DFT results

Formula	Space group	Functional	Result	measured
Ag2GeTeS2	Imm2	r2SCAN	density ρ 5.26 g/cc; E_compound − E_competing phases 25 meV per atom; cohesive energy 3.19 eV/atom	-
tetragonal LaNiAs2	#119	r2SCAN+rVV10	density ρ 7.11 g/cc; E_compound − E_competing phases 40 meV per atom; cohesive energy 4.86 eV/atom; electronic DOS g(EF) 0.40 per eV per atom	-
C15 CaAl2	Fd-3m	r2SCAN	density ρ 2.47 g/cc; E_compound − E_competing phases -31 meV per atom; cohesive energy 3.46 eV/atom; electronic DOS g(EF) 0.41 per eV per atom	density = 2.405 g/cm³ (X-ray density)
Fe6Ga2Al	C2/m	r2SCAN	density ρ 7.39 g/cc; E_compound − E_competing phases 35 meV per atom; cohesive energy 4.26 eV/atom; electronic DOS g(EF) 0.32 per eV per atom	-